Simulation summary

Sc7Ta2N7 in I4/mmm was studied in r2SCAN, where its bulk modulus K equals 202 GPa.
Within r2SCAN, Co1 Nb2 Os1 Sn2 in I4̄2d is found to have a bulk modulus K of 160 GPa.
Ga1 Si3 Ta5 in Pnma was studied in r2SCAN, where its bulk modulus K equals 208 GPa.
Ta2SiB3 in Cmcm was studied in r2SCAN, where its bulk modulus K equals 275 GPa.
Au4 K1 Y1 in P6/mmm was studied in r2SCAN, where its bulk modulus K equals 43 GPa.
Within r2SCAN, HgSnSCl2 in Cmcm is found to have a bulk modulus K of 34 GPa.
lithium vanadium oxyphosphate (LiVO(PO₄)) in P1̄ was studied in r²SCAN+U, where its bulk modulus K equals 91 GPa.
Within r2SCAN, F1 H1 K2 in R3̄m is found to have a bulk modulus K of 23 GPa.
Within r2SCAN, Hf1 O5 Sc2 in Cmcm is found to have a bulk modulus K of 171 GPa.
copper(I) nitrate (CuNO₃) in Cc was studied in r²SCAN+U+rVV10, where its bulk modulus K equals 33 GPa.
Mo1 N8 Ti7 in R3̄m was studied in r2SCAN, where its bulk modulus K equals 304 GPa.
Within r2SCAN, CsW9N12 in P-62m is found to have a bulk modulus K of 134 GPa.
Within PBEsol, Mo1 N2 Ti1 in Pnma is found to have a bulk modulus K of 339 GPa.
K2 S5 Zn2 Zr1 in Cmc2₁ was studied in r2SCAN, where its bulk modulus K equals 35 GPa.
Hf2 Sb1 Se6 in P3̄1m was studied in r²SCAN+rVV10, where its bulk modulus K equals 32 GPa.
Ge1 Ir1 Ti1 in Pnma was studied in r2SCAN, where its bulk modulus K equals 205 GPa.
Within r²SCAN+rVV10, Ba4 Cs3 K3 O12 Ta2 in C2/m is found to have a bulk modulus K of 67 GPa.
Within r²SCAN+U, CrWO4 in P21/c is found to have a bulk modulus K of 242 GPa.
Within r²SCAN+rVV10, Ag1 Br1 F1 H1 in Cmc2₁ is found to have a bulk modulus K of 16 GPa.
YGaS2 in R-3m was studied in r²SCAN+rVV10, where its bulk modulus K equals 48 GPa.
Within r2SCAN, K4 Pd3 Se2 in P3̄m1 is found to have a bulk modulus K of 27 GPa.
Within r2SCAN, Hf1 Nb2 Os2 Ta2 W12 in C2/m is found to have a bulk modulus K of 286 GPa.
Within PBEsol, Ge1 Sc3 Si4 in P6̄ is found to have a bulk modulus K of 104 GPa.
Co2TcO4(OH)3 in P-3 was studied in r²SCAN+U+rVV10, where its bulk modulus K equals 26 GPa.